Calculated properties

With r2SCAN+D3(BJ), we obtain for monoclinic InGa$_{2}$Te$_{2}$Se (space group No. 8) a minimum first-shell coordination distance d$_{min}$ of Se of 2.461 Å and a largest Se–ligand distance in the first coordination shell of 2.661 Å.